Simulation summary

When Au2Ga5 (space group C2/c) is calculated with r2SCAN, the mean atomic volume is 18 Å³ per atom.
When a (1 0 0) slab of titanium molybdenum nitride Ti₄MoN₄ (space group I4/m) (13.2 Å slab) is calculated with vdW-DF-cx (remark: doubtful: it includes the strain energy of another functional's geometry), the γ_surf is 2.8 J m⁻².
When sulfur on the selenium site (next to 2 Nb and 1 Rh) in RhNbSe₂Te₂ (space group Pm) (1/8 substitution) is calculated with rev-vdW-DF2, the a-axis length is 6.155 Å, the b is 3.642 Å, the lattice parameter c is 6.336 Å, the mean dopant-site bond length (CN = 3) is 2.433 Å and the per-atom volume change ΔV/V0 is -0.504 %.
We ran HSE03 on the (11-20) surface of Al5P2Sb3 (space group R3m) (8.3 Å film) (remark: doubtful: it includes the strain energy of another functional's geometry) and found that its γ_surf is 0.6 J m⁻².